DFT results

MnN2Se2 (P-3m1), -1.5% biaxial strain in the (0001) plane; DFT-PBEsol; average DOS within approximately ±0.2 eV of the Fermi level 0.252 states/eV per atom; electron spin polarization in an energy window around EF -46.66 %; maximum local spin moment 2.888 Bohr magnetons